Computed values

compound	case	method	remark	transition level ε(0/2-) measured down from the CBM [eV]
oxygen interstitial in low-density a-InGaZnO₄ with a density of 5.24 g cm⁻³	at a site where it rests at charge 0 as a peroxide ion, with O bonded to Zn at 2.11 Å, In at 2.21 Å, and O bonded to Ga at 1.90 Å, In at 2.25 Å	HSE06	a learned potential made the glass; not checked against measurements, and a related check on crystals missed; the RPA puts such levels lower in energy; one site in one model	0.97